Simulation summary

## gas-phase ligand-exchange reaction SiHCl(CH2CH3)2 + Zn(C2H5)2 → SiH(CH2CH3)3 + Zn(C2H5)Cl
transition-state theory with Eckart tunneling on PW6B95-D3(BJ)//ωB97X-D3(BJ) results
remark: not checked against measurements
log10 of the rate constant in cm³ molecule⁻¹ s⁻¹ (100 °C, high-pressure limit): -29.9
log10 of the rate constant in cm³ molecule⁻¹ s⁻¹ (200 °C, high-pressure limit): -27.1
log10 of the rate constant in cm³ molecule⁻¹ s⁻¹ (300 °C, high-pressure limit): -25.2
log10 of the rate constant in cm³ molecule⁻¹ s⁻¹ (400 °C, high-pressure limit): -23.9

## isolated-molecule (gas-phase) reaction Mo(N(CH3)2)4 + N2H4 → Mo(N(CH3)2)3(NH2NH) + HN(CH3)2
transition-state theory with Eckart tunneling on r2SCAN-D4//ωB97X-D3(BJ) results
remark: the same calculation in ωB97M-V missed its lab check on rates
log10 of the rate constant in cm³ molecule⁻¹ s⁻¹ (100 °C, high-pressure limit): -20.2
log10 of the rate constant in cm³ molecule⁻¹ s⁻¹ (200 °C, high-pressure limit): -19.1
log10 of the rate constant in cm³ molecule⁻¹ s⁻¹ (300 °C, high-pressure limit): -18.3
log10 of the rate constant in cm³ molecule⁻¹ s⁻¹ (400 °C, high-pressure limit): -17.7

## TaBr2Cl3 + HCl → TaBrCl4 + HBr (gas-phase protonolysis)
transition-state theory with Eckart tunneling on ωB97M-V//ωB97X-D3(BJ) results
remark: this method missed its lab check on rates
log10 of the rate constant in cm³ molecule⁻¹ s⁻¹ (100 °C, high-pressure limit): -16.4
log10 of the rate constant in cm³ molecule⁻¹ s⁻¹ (200 °C, high-pressure limit): -15.8
log10 of the rate constant in cm³ molecule⁻¹ s⁻¹ (300 °C, high-pressure limit): -15.3
log10 of the rate constant in cm³ molecule⁻¹ s⁻¹ (400 °C, high-pressure limit): -15.0

## gas-phase reaction CH3CH2OH + SiCl(OSiH3)3 → HCl + Si(OSiH3)3(OCH2CH3), second reactant: a molecular model of a chloride; surface modeled: silica
transition-state theory with Eckart tunneling on PBE0-D3(BJ)//ωB97X-D3(BJ) results
remark: not checked against measurements
log10 of the rate constant in cm³ molecule⁻¹ s⁻¹ (100 °C, high-pressure limit): -23.7
log10 of the rate constant in cm³ molecule⁻¹ s⁻¹ (200 °C, high-pressure limit): -22.2
log10 of the rate constant in cm³ molecule⁻¹ s⁻¹ (300 °C, high-pressure limit): -21.1
log10 of the rate constant in cm³ molecule⁻¹ s⁻¹ (400 °C, high-pressure limit): -20.3